Calculations on a Bi substitutional on Zr (BiZr) in monoclinic ZrO2 (N↑ − N↓ equivalent to 0 μB at q = +1 and 1 μB at q = 0) with HSE06 (remark: one charge is never the lowest (negative U); the host also self-traps holes; such energies were too low in their lab check) yield a vertical luminescence energy for valence-band hole capture, initial defect charge 0 of 1.08 eV and a vertical valence-band-to-defect transition energy, initial charge +1 of 3.24 eV.